r2SCAN predicts that La2Pt2In in P4/mbm has a heat of formation of -1.2 eV per atom.

r²SCAN+rVV10 predicts that CaBa₅C₁₂O₁₂N₁₂ in No. 148 has a heat of formation of -1.4 eV per atom.

r2SCAN predicts that Sr3O(O2)2 in C2/m (remark: without LO-TO splitting) has a highest Γ-point phonon frequency of 958 cm^-1.

HSE06 predicts that SrBa₂TeO₆ in No. 148 has a calculated Eg of 5.4 eV.